DFT results

MoCl₄ (g) + 4 Al(CH₃)₃ (g) = Mo (s) + 4 Al(CH₃)₂Cl (g) + 2 C₂H₆ (g) | RPBE//rev-vdW-DF2 (remark: this method missed its lab check, putting depositions too far uphill) | electronic reaction energy -5.08 eV | reaction free energy with each gas at 1 bar (200 °C) -5.15 eV | reaction free energy with each gas at 1 bar (300 °C) -5.20 eV | reaction free energy with each gas at 1 bar (400 °C) -5.24 eV
the reaction 6 Pt(CH2CHCH2)2(g) + 5 SiH3N(CH3)2(g) → Pt6Si5(s) + 12 CH3CHCH2(g) + 4 HN(CH3)2(g) + CH3NCH2(g) | rev-vdW-DF2 (remark: this method missed its lab check, putting depositions too far uphill) | electronic reaction energy -17.28 eV | reaction free energy with each gas at 1 bar (200 °C) -21.36 eV | reaction free energy with each gas at 1 bar (300 °C) -22.39 eV | reaction free energy with each gas at 1 bar (400 °C) -23.39 eV
reaction 1/2 [RhCl(PF3)2]2(g) + 1/3 AlH3(N(CH3)3)(g) → Rh(s) + 1/3 AlCl3(g) + 1/3 N(CH3)3(g) + 2 PF3(g) + 1/2 H2(g) | r²SCAN+rVV10//rev-vdW-DF2 (remark: this method missed its lab check, putting depositions too far uphill) | electronic reaction energy 0.59 eV | reaction free energy with each gas at 1 bar (200 °C) -1.28 eV | reaction free energy with each gas at 1 bar (300 °C) -1.63 eV | reaction free energy with each gas at 1 bar (400 °C) -1.98 eV
the reaction TiBr4(g) + 7/2 [AlI3]2(g) + 13/2 H2(g) → Al3Ti(s) + 4 AlBrI2(g) + 13 HI(g) | r²SCAN+rVV10//rev-vdW-DF2 (remark: this method missed its lab check, putting depositions too far uphill) | electronic reaction energy 15.51 eV | reaction free energy with each gas at 1 bar (200 °C) 10.41 eV | reaction free energy with each gas at 1 bar (300 °C) 9.47 eV | reaction free energy with each gas at 1 bar (400 °C) 8.55 eV
reaction Ru(EtCp)2(g) + 1/2 [AlH(CH3)2]3(g) → RuAl(s) + 1/2 Al(CH3)3(g) + 2 cyclo[C(CHCH3)CHCHCHCH](g) + H2(g) + 3/2 CH4(g) | rev-vdW-DF2 (remark: this method missed its lab check, putting depositions too far uphill) | electronic reaction energy 0.80 eV | reaction free energy with each gas at 1 bar (200 °C) -1.89 eV | reaction free energy with each gas at 1 bar (300 °C) -2.40 eV | reaction free energy with each gas at 1 bar (400 °C) -2.90 eV
reaction 2 Co(acac)2(g) + 9 AlH3(N(CH3)3)(g) → Co2Al9(s) + 5 N(CH3)3(g) + 4 CH3CHCH2(g) + 4 C2H4(g) + 4 HCN(g) + 8 CO(g) + 47/2 H2(g), acac: acetylacetonate | RPBE//rev-vdW-DF2 (remark: this method missed its lab check, putting depositions too far uphill) | electronic reaction energy 12.36 eV | reaction free energy with each gas at 1 bar (200 °C) -16.38 eV | reaction free energy with each gas at 1 bar (300 °C) -21.55 eV | reaction free energy with each gas at 1 bar (400 °C) -26.74 eV
reaction 1/2 RuSi(s) + SiH3N(CH3)2(g) → 1/4 Ru2Si3(s) + 1/4 Si3N4(s) + 1/2 H2(g) + 2 CH4(g) | rev-vdW-DF2 (remark: not checked against measurements) | electronic reaction energy -3.24 eV | reaction free energy with each gas at 1 bar (200 °C) -3.90 eV | reaction free energy with each gas at 1 bar (300 °C) -4.04 eV | reaction free energy with each gas at 1 bar (400 °C) -4.17 eV
reaction Ru(tmm)(CO)3(g) + 6 Al(CH3)3(g) → RuAl6(s) + CH3CCH(g) + 1/2 C2H2(g) + 3 CO(g) + 1/2 H2(g) + 18 CH3(g), tmm: trimethylenemethane | r²SCAN+rVV10//rev-vdW-DF2 (remark: this method missed its lab check, putting depositions too far uphill) | electronic reaction energy 32.21 eV | reaction free energy with each gas at 1 bar (200 °C) 20.00 eV | reaction free energy with each gas at 1 bar (300 °C) 17.85 eV | reaction free energy with each gas at 1 bar (400 °C) 15.72 eV
the reaction 17/4 NbSi2(s) + Nb(N(CH3)2)5(g) → 5/4 Si3N4(s) + 21/4 NbC(s) + 19/4 SiC(s) + 15 H2(g) | r²SCAN+rVV10//rev-vdW-DF2 (remark: this method missed its lab check, putting depositions too far uphill) | electronic reaction energy -8.09 eV | reaction free energy with each gas at 1 bar (200 °C) -18.60 eV | reaction free energy with each gas at 1 bar (300 °C) -20.10 eV | reaction free energy with each gas at 1 bar (400 °C) -21.64 eV
the reaction 2 Ru(tmm)(CO)3(g) + 3 SiH4(g) → Ru2Si3(s) + 4 C2H2(g) + 6 CO(g) + 8 H2(g), tmm: trimethylenemethane | rev-vdW-DF2 (remark: this method missed its lab check, putting depositions too far uphill) | electronic reaction energy 10.38 eV | reaction free energy with each gas at 1 bar (200 °C) 0.70 eV | reaction free energy with each gas at 1 bar (300 °C) -1.06 eV | reaction free energy with each gas at 1 bar (400 °C) -2.83 eV
the reaction TiBr4(g) + Si3H8(g) → TiSi(s) + 2 SiBr2(g) + 4 H2(g) | RPBE//rev-vdW-DF2 (remark: this method missed its lab check, putting depositions too far uphill) | electronic reaction energy 2.80 eV | reaction free energy with each gas at 1 bar (200 °C) 0.36 eV | reaction free energy with each gas at 1 bar (300 °C) -0.10 eV | reaction free energy with each gas at 1 bar (400 °C) -0.56 eV
reaction NiCp2(g) + 1/2 Si2H6(g) → NiSi(s) + 2 CpH(g) + 1/2 H2(g) | optB88-vdW//rev-vdW-DF2 (remark: this method missed its lab check, putting depositions too far uphill) | electronic reaction energy -2.02 eV | reaction free energy with each gas at 1 bar (200 °C) -2.49 eV | reaction free energy with each gas at 1 bar (300 °C) -2.61 eV | reaction free energy with each gas at 1 bar (400 °C) -2.72 eV
the reaction Ru(s) + RuO4(g) → 2 RuO2(s) | r²SCAN+rVV10//rev-vdW-DF2 (remark: this method missed its lab check, putting depositions too far uphill) | electronic reaction energy -4.71 eV | reaction free energy with each gas at 1 bar (200 °C) -3.58 eV | reaction free energy with each gas at 1 bar (300 °C) -3.36 eV | reaction free energy with each gas at 1 bar (400 °C) -3.14 eV
the reaction Al(C2H5)3(g) + Rh(CH2CHCH2)(CO)2(g) → RhAl(s) + CH3CHCH2(g) + 3 C2H4(g) + 2 CO(g) + H2(g) | optB88-vdW//rev-vdW-DF2 (remark: this method missed its lab check, putting depositions too far uphill) | electronic reaction energy 1.22 eV | reaction free energy with each gas at 1 bar (200 °C) -2.35 eV | reaction free energy with each gas at 1 bar (300 °C) -3.01 eV | reaction free energy with each gas at 1 bar (400 °C) -3.65 eV
the reaction MoO2Cl2(g) + 5/2 Si2H6(g) → MoSi2(s) + SiCl2(g) + 2 SiO(g) + 15/2 H2(g) | r²SCAN+rVV10//rev-vdW-DF2 (remark: this method missed its lab check, putting depositions too far uphill) | electronic reaction energy 1.76 eV | reaction free energy with each gas at 1 bar (200 °C) -2.39 eV | reaction free energy with each gas at 1 bar (300 °C) -3.17 eV | reaction free energy with each gas at 1 bar (400 °C) -3.96 eV
the reaction Ir(EtCp)(cod)(g) + 15 (CH3)2NNH2(g) → Ir(s) + 15 CH3NCH2(g) + 15 HCN(g) + 51/2 H2(g), cod: 1,5-cyclooctadiene | optB88-vdW//rev-vdW-DF2 (remark: this method missed its lab check, putting depositions too far uphill) | electronic reaction energy 26.15 eV | reaction free energy with each gas at 1 bar (200 °C) -8.98 eV | reaction free energy with each gas at 1 bar (300 °C) -14.75 eV | reaction free energy with each gas at 1 bar (400 °C) -20.60 eV